DFT results

| Crystal | Case | Theory | Remark | 0 K thermochemical limit for the reaction [eV] |
|---|---|---|---|---|
| gas-phase ion-pair formation e⁻ + Rh(dmae) → Rh⁻ + dmae⁺ (rearranged) + e⁻ | dmae: 2-dimethylaminoethoxo | B2GP-PLYP-D3(BJ)//ωB97X-D3(BJ) | not checked against measurements; a ground state's spin is unsure; an atom's spin-orbit lowering may be too small | 7.10 |
| gas-phase dissociative electron attachment e⁻ + MoCp2F → MoCp2⁻ + F | - | ωB97M-V//ωB97X-D3(BJ) | not checked against measurements | 4.03 |
| gas-phase dissociative ionization e⁻ + Ru(OMe)3 → Ru(OMe)2 + OCH3⁺ (rearranged) + 2 e⁻ | - | B2GP-PLYP-D3(BJ)//ωB97X-D3(BJ) | not checked against measurements | 10.08 |
| gas-phase dissociative ionization e⁻ + IrCp(CO)(PMe3) → IrCp(PMe3)⁺ + CO + 2 e⁻ | - | PBE0-D3(BJ)//ωB97X-D3(BJ) | not checked against measurements | 9.03 |
| gas-phase dissociative electron attachment e⁻ + GaH2(NMe3) → GaH2⁻ + NMe3 | - | CCSD(T)//ωB97X-D3(BJ) | not checked against measurements | -0.18 |
| the gas-phase dissociative electron attachment e⁻ + Ga(allyl)Me → Ga(allyl)⁻ (rearranged) + CH3 | - | ωB97M-V//ωB97X-D3(BJ) | not checked against measurements | 1.21 |
| gas-phase dissociative electron attachment e⁻ + HfMeF → HfMe⁻ + F | - | r2SCAN-D4//ωB97X-D3(BJ) | not checked against measurements; the spin-orbit correction may lower a closed shell slightly too much | 6.65 |
| gas-phase dissociative electron attachment e⁻ + AlCl2(NHtBu) → AlCl2 + NHtBu⁻ | - | PBE0-D3(BJ)//ωB97X-D3(BJ) | not checked against measurements | 3.48 |
| the gas-phase dissociative electron attachment e⁻ + TaCl4(NEtMe) → TaCl3(NEtMe) + Cl⁻ | - | r2SCAN-D4//ωB97X-D3(BJ) | not checked against measurements | 0.31 |
| gas-phase ion-pair formation e⁻ + InMeF(dmp) → InMe(dmp)⁺ + F⁻ + e⁻ | dmp: 3-dimethylaminopropyl | ωB97M-V//ωB97X-D3(BJ) | not checked against measurements | 7.04 |
| gas-phase electron-impact dissociative ionization e + ScF3 → ScF2⁺ + F + 2e | - | r2SCAN-D4//ωB97X-D3(BJ) | not checked against measurements | 13.69 |
| gas-phase dissociative electron attachment e⁻ + ZnMe2(PH3) → ZnMe(PH3) + CH3⁻ | - | CCSD(T)//ωB97X-D3(BJ) | not checked against measurements | 3.19 |